* alpha-NdB3O6, (100) slab, slab thickness = 7.9 Å: BEEF-vdW (remark: doubtful: it includes the strain energy of another functional's geometry) surface energy 1.07 J/m²
* Zr4SnC2Se (space group P-6m2), (11-20) surface, 8.5 Å film: HSE06 (remark: doubtful: it includes the strain energy of another functional's geometry) surface energy 2.06 J/m²
* YMg2 (space group I41/amd, No. 141), (001) slab, slab thickness = 13.8 Å: r²SCAN surface energy 0.90 J/m²
* BaSr4Ca (space group P4/mmm), (101) surface, 13.3 Å film: r²SCAN surface energy 0.42 J/m²
* Rh4Cr3 (space group C2/m, No. 12), (001) slab, slab thickness = 11.6 Å: HSE06 (remark: doubtful: it includes the strain energy of another functional's geometry) surface energy 2.31 J/m²
* Co2RhRb2S4 (space group Fmmm, No. 69), (110) slab, slab thickness = 7.4 Å: GGA-PBEsol surface energy 0.90 J/m²
* GaInB2As4 (space group P1, No. 1), (010) slab, slab thickness = 3.7 Å: HSE06 surface energy 0.44 J/m²
* NiMo4Ta5 (space group P4/mmm, No. 123), (101) slab, slab thickness = 9.4 Å: HSE06 (remark: doubtful: it includes the strain energy of another functional's geometry) surface energy 3.33 J/m²
* B3N2As (space group I-4m2, No. 119), (100) slab, slab thickness = 7.1 Å: PBEsol+D3(BJ) (remark: doubtful: it includes the strain energy of another functional's geometry) surface energy 1.15 J/m²
* HfTlS2F (space group P21/m, No. 11), (010) slab, slab thickness = 3.6 Å: r²SCAN surface energy 0.39 J/m²
* Pd5Al6 (space group C2/m), (010) surface, 12.6 Å film: PET-MAD-S 1.6 (machine-learned potential) surface energy 1.33 J/m²
* ordered PbSe0.5Te0.5 (space group R3m, No. 160), (11-20) slab, slab thickness = 6.5 Å: GGA-PBEsol surface energy 0.34 J/m²
* Al2GaNi4Y (space group R-3m, No. 166), (10-10) slab, slab thickness = 3.5 Å: HSE06 (remark: doubtful: it includes the strain energy of another functional's geometry) surface energy 1.77 J/m²
* Ga4Ag5 (space group I4/mmm, No. 139), (100) slab, slab thickness = 9.9 Å: HSE06 (remark: doubtful: it includes the strain energy of another functional's geometry) surface energy 0.66 J/m²
* AlCuCoRu (space group F-43m, No. 216), (110) slab, slab thickness = 8.2 Å: HSE06 (remark: doubtful: it includes the strain energy of another functional's geometry) surface energy 1.50 J/m²
* NpAl4 (space group Imma), (100) surface, 4.4 Å film: r²SCAN (remark: not the ground state) surface energy 1.24 J/m²
* ScAsTe (space group Pnma), (010) surface, 9.7 Å film: MS1 (remark: doubtful: it includes the strain energy of another functional's geometry) surface energy 0.97 J/m²
* LaScCu4 (space group P6/mmm), (10-10) surface, 11.0 Å film: HISS (remark: doubtful: it includes the strain energy of another functional's geometry) surface energy 1.30 J/m²
* GaY2Si2 (space group Immm, No. 71), (100) slab, slab thickness = 4.0 Å: HSE06 (remark: doubtful: it includes the strain energy of another functional's geometry) surface energy 1.25 J/m²
* Fe3Pt4Ni2 (space group C2/m), (001) surface, 7.6 Å film: GGA-PBEsol surface energy 2.44 J/m²
* Mg2Zn3Se5 (space group I-4m2), (100) surface, 4.1 Å film: r²SCAN surface energy 0.38 J/m²
* ScCaSe2 (space group R-3m, No. 166), (10-10) slab, slab thickness = 4.5 Å: HSE06 (remark: doubtful: it includes the strain energy of another functional's geometry) surface energy 0.76 J/m²
* BNbO4 (space group F-43m, No. 216), (110) slab, slab thickness = 13.4 Å: GGA-PBEsol surface energy 1.69 J/m²
* AlNiLaMg (space group Cmc21, No. 36), (110) slab, slab thickness = 7.9 Å: GGA-PBEsol surface energy 1.33 J/m²
* GaPdY2 (space group P4/mmm, No. 123), (110) slab, slab thickness = 4.9 Å: r²SCAN+SOC surface energy 1.14 J/m²
* HgZnSeTe (space group Pmn21), (110) surface, 7.7 Å film: r²SCAN+SOC surface energy 0.36 J/m²
* GaIrSc (space group Pnma, No. 62), (100) slab, slab thickness = 9.5 Å: LDA (remark: doubtful: it includes the strain energy of another functional's geometry) surface energy 1.90 J/m²
* ScTi2Ga4 (space group I4/mmm), (101) surface, 12.5 Å film: LDA (remark: doubtful: it includes the strain energy of another functional's geometry) surface energy 1.69 J/m²
* VCoS3 (space group P21/m, No. 11), (100) slab, slab thickness = 17.5 Å: r²SCAN surface energy 0.92 J/m²
* Al2Ni2CoTi (space group Cmmm, No. 65), (010) slab, slab thickness = 6.2 Å: GGA-PBEsol surface energy 1.66 J/m²
* GaGe2Bi (space group I-42d, No. 122), (110) slab, slab thickness = 8.5 Å: GGA-PBEsol surface energy 0.66 J/m²
* Co3Ti2Y (space group P4/mmm, No. 123), (110) slab, slab thickness = 6.3 Å: MACE-MPA-0 (machine-learned potential) surface energy 1.38 J/m²